Calculated properties

LiFeP in P4/nmm, no. 129, (100)-oriented surface, 3.7 Å thick; SevenNet-0 (machine-learned potential); surface energy γ 1.31 J/m²
PbAl$_2$HfO$_6$ in P$\bar{3}$m1, no. 164, (11$\bar{2}$0)-oriented surface, 5.2 Å thick; DFT-PBE; surface energy γ 0.57 J/m²
InGaAsBi in R3m, no. 160, (11$\bar{2}$0)-oriented surface, 11.0 Å thick; PET-OMat-S (machine-learned potential); surface energy γ 0.35 J/m²
Fe$_2$SbAsS$_2$ in Pc, no. 7, (010)-oriented surface, 11.6 Å thick; DFT-PBE (remark: doubtful); surface energy γ 0.95 J/m²
InSn in Cmme, (010) surface, 9.3 Å film; DFT-PBEsol (remark: doubtful: it includes the strain energy of another functional's geometry); surface energy γ 0.53 J/m²
Ba2SrSi6 in C2/m, (010) surface, 6.0 Å film; r²SCAN+D4+SOC (remark: doubtful: it includes the strain energy of another functional's geometry); surface energy γ 0.66 J/m²
alpha-lithium gallate, (11$\bar{2}$0)-oriented surface, 8.7 Å thick; SevenNet-l3i5 (machine-learned potential); surface energy γ 1.36 J/m²
ordered Ga$_{0.5}$Al$_{0.5}$As in Pmn2$_1$, no. 31, (100)-oriented surface, 10.1 Å thick; DFT-PBE; surface energy γ 0.64 J/m²
InGaN2 in P3m1, (11-20) surface, 5.0 Å film; WC (remark: doubtful: it includes the strain energy of another functional's geometry); surface energy γ 1.53 J/m²
SrNi$_2$Ge$_2$ in I4/mmm, no. 139, (100)-oriented surface, 4.1 Å thick; SevenNet-l3i5 (machine-learned potential); surface energy γ 0.71 J/m²
TaVO5 in P21/m, (010) surface, 5.6 Å film; r²SCAN+rVV10; surface energy γ 0.75 J/m²
Ti2GeSi3 in C2, (100) surface, 4.2 Å film; PET-OMat-S (machine-learned potential); surface energy γ 1.41 J/m²
beta-molybdenum monoboride in Cmcm, no. 63, (001)-oriented surface, 4.6 Å thick; DFT (r2SCAN) (remark: doubtful: it includes the strain energy of another functional's geometry); surface energy γ 3.54 J/m²
Pd in Fm-3m, (001) surface, 3.9 Å film; SevenNet-0 (machine-learned potential); surface energy γ 1.33 J/m² [measured: Pd (fcc, Fm-3m): mean surface energy 2.1 J/m²]
In$_2$GaAlO$_6$ in R$\bar{3}$, no. 148, (11$\bar{2}$0)-oriented surface, 7.9 Å thick; DFT-PBEsol; surface energy γ 1.04 J/m²
TiMoN in Imma, no. 74, (100)-oriented surface, 4.1 Å thick; DFT-PBEsol; surface energy γ 2.21 J/m²